Simulation summary

| Crystal | Space group | System | Functional | Volume [Å^3/atom] |
|---|---|---|---|---|
| Al₂B₃GaN₆ | Cm, no. 8 | +1.5% uniaxial strain along [100] | SevenNet-0+D3(BJ) (machine-learned potential) | 8.3 |